First-principles data

## amorphous form of InGaZnO4, Ga atom (bonded to 4 O at 1.84 to 1.86 Å), quenched sample no. 3, free of defects
DFT (r2SCAN) results
remark: such values missed their lab check; a learned potential made the glass; the sign means little, as η is near 1
⁷¹Ga C_Q: 11.0 MHz
electric field gradient asymmetry parameter: 0.95

## the reaction SiF2N(CH3)2* → SiFN(CH3)2* + F* on Ni/Si-terminated NiSi(111)
r²SCAN+rVV10//rev-vdW-DF2 results
remark: not checked against measurements; the surface itself rearranges
reaction energy for separately adsorbed reactants and products: -0.35 eV

## H2 adsorbed on Si-terminated tetragonal MoSi2(112) precovered with 3.2 CH per nm², surface cell area 1.24 nm²
rev-vdW-DF2 results
remark: this method missed its lab check on clean surfaces
binding energy to the surface (negative if bound): -0.08 eV
ΔΔE_ads vs. clean surface (positive = weaker binding): -0.02 eV

## uncovered (0001) face of ruthenium, Hf atom (bonded to 3 N and 5 C) of intact adsorbed HfCp(NMe2)3, coverage 0.99 × 10¹⁴ cm⁻²
RPBE ΔSCF on r²SCAN+rVV10 geometries results
remark: its lab check passed, but had no case like this; its calibration, in a metal, may not carry over; less sure for a transition metal in a compound
Hf 4f7/2 core-level binding energy (CLBE, Fermi-level reference, aligned to one measured peak): 15.71 eV

## Be + Ba system (two neutral atoms in free space), most stable electronic state found, E = 0 for the dissociated atoms
scalar-relativistic LDA results
remark: not checked against measurements
interaction energy at a separation of 0.9 Å: 82.70 eV
interaction energy at a separation of 1 Å: 57.17 eV
interaction energy at a separation of 1.1 Å: 39.42 eV
interaction energy at a separation of 1.2 Å: 27.02 eV
interaction energy at a separation of 1.3 Å: 18.50 eV
interaction energy at a separation of 1.4 Å: 12.76 eV

## Σ5 (110)/(7-10)[001] asymmetric tilt grain boundary in diamond-cubic Si
DFT (PBEsol) results
remark: not checked against measurements
grain boundary energy: 0.357 J m⁻²

## the gas-phase reaction AsH2(NMe2) → AsH + HNMe2
transition-state theory on ωB97M(2)//PBE0-D3(BJ) results
remark: not checked against measurements; the products need a change of spin
log10 of the HPL rate constant k∞ in s⁻¹ at 200 °C: -6.6
log10 of the HPL rate constant k∞ in s⁻¹ at 300 °C: -3.1
log10 of the HPL rate constant k∞ in s⁻¹ at 400 °C: -0.7

## Si27C18O45H54 model of organosilicate glass (SiCOH) with a methyl-to-silicon ratio of 2:3, reaction Si-CH3 + H2 → Si-H + CH4 of one molecule with one Si-CH3 bond, min. found across such bonds
rev-vdW-DF2 on r²SCAN+rVV10 geometries results
remark: the same calculation in r2SCAN+rVV10 missed its lab check on reaction energies; the glass is a bond-switching model
reaction energy (relative to the gas-phase molecule and pristine glass, by-product in the gas phase, negative if exothermic): -0.18 eV